Na (Im-3m, #229) by vdW-DF-cx => P-wave velocity 3.26 km/s, transverse sound velocity 1.64 km/s, Debye characteristic temperature 149 K [experiment: longitudinal speed of sound = 3310 m/s (bcc), transverse speed of sound = 1620 m/s (at 12 MHz), Debye temperature = 158 K (low-temperature value)]
MgCu2 (Fd-3m) by r²SCAN+D3 => P-wave velocity 5.27 km/s, transverse sound velocity 2.69 km/s, Debye characteristic temperature 374 K [experiment: Debye temperature = 336 K (C15, from elastic constants)]